With r2SCAN+rVV10, we obtain for TaNbW2S8 [Pmm2] a crystal density of 6.59 g/cc, an E$_{hull}$ (compound itself excluded from the hull) of 15 meV atom⁻¹, a cohesive energy (E$_{coh}$) of 5.76 eV/atom and an electronic density of states at the Fermi level N(E$_{F}$) of 0.37 per eV per atom.

Calculations on 3C-SiC, doped with 10^16.5 cm⁻³ Al, grown at 1200 °C with anion share 0.6 and 10^−1 bar of hydrogen with VASP (PBEsol with hybrid band edges) (remark: hydrogen from H2 or its compound with the anion, whichever gives it the lower chemical potential) yield a log₁₀(p/cm⁻³) of 16.49, an acceptor energy level of 0.0839 eV, a log₁₀ of the concentration of compensating charges in cm⁻³ of 13.16 and a chemical potential excess over saturation of -0.773 eV.

With r2SCAN+rVV10, we obtain for a (001)-oriented surface of BiHf$_{2}$ [#12] a γ$_{surf}$ of 0.76 J/m².

With VASP (PBEsol with hybrid band edges), we obtain for germanium containing 10^19.75 aluminum atoms per cm³, grown in a 10^−1.5 bar hydrogen atmosphere at 675 °C and then heat-treated at 675 °C (remark: in holes, at the solubility limit) a log₁₀(doping limit/cm⁻³) of 20.20.

With our DFT code (r2SCAN), we obtain for SnS co-doped with 10^19.43 cm⁻³ Na and 10^19.4 cm⁻³ Pb and grown at 300 °C with an anion share of 1 (remark: an upper limit) a log₁₀ of the concentration of compensating charges in cm⁻³ of 12.

Calculations on Mg(triazine)2SiF6 with VASP (PBE-D3) yield a free diameter of the channel bottleneck of 3.14 Å, a −ΔE$_{ads}$(CO$_{2}$) of 50.8 kJ mol⁻¹, a −ΔE$_{ads}$(C$_{2}$H$_{2}$) of 53.7 kJ mol⁻¹ and a Xe binding energy of 32.2 kJ mol⁻¹.

With r2SCAN meta-GGA, we obtain for NdRhIn2 [Cmcm] a crystal density of 8.77 g/cc, an E$_{hull}$ (compound itself excluded from the hull) of -26 meV atom⁻¹ and an electronic density of states at the Fermi level N(E$_{F}$) of 0.55 per eV per atom.

With our DFT code (rVV10), we obtain for CHA-type SiO2 with 2 CF2 bridges a relative static permittivity ε$_{r}$(0) of 3.03, a −ΔE$_{ads}$(H$_{2}$O) of 46.4 kJ mol⁻¹ and a ρ$_{calc}$ of 1.59 g/cc.

Calculations on Zn$_{3}$S$_{2}$Cl$_{2}$ [#47] with HSE06 hybrid DFT yield a calculated minimum vertical gap between the valence and conduction bands of 4.13 eV.

Calculations on Eu2H3Br [P-3m1] with r2SCAN meta-GGA yield an elongation of the Wulff shape of 1.02, a particle flatness (Wulff model) of 1, a Wulff-shape surface energy Σγ_hkl A$_{hkl}$/ΣA_hkl of 0.48 J/m², a nanoparticle formation energy (size 5 nm) of -1.056 eV/atom and an area fraction of {0001} facets in the Wulff shape of 16 %.

When CoS2 (Pa-3) is measured, the saturation moment per atom is 0.31 μB. With r2SCAN meta-GGA, we obtain for cobalt disulfide [#58] a total magnetic moment per atom of 0.33 Bohr magnetons per atom.

Calculations on Cs2NaScCl6:Cr³⁺ with VASP and PySCF (embedded CASSCF) yield a ⁴A_2 → ²E transition energy of 2.371 eV, a ⁴T_2g ← ⁴A_2g absorption maximum of 1.481 eV and a luminescence energy of 1.172 eV.

Calculations on CsFeC$_{3}$N$_{3}$ [#225] with HSE06 hybrid DFT yield a calculated bandgap of 5.10 eV.

Calculations on Pd$_{8}$NbTi [#38] with r2SCAN meta-GGA yield an average volume per atom of 15.0 Å3/atom.

Calculations on Si: silicon with 1 C and 2 Si added, structure ba9000 with r2SCAN meta-GGA yield an energy change from the start of -0.44 eV.

With DFT (PBE), we obtain for a (102)-oriented surface of Cu$_{4}$CsS$_{3}$ [#123] a γ$_{surf}$ of 0.13 J/m².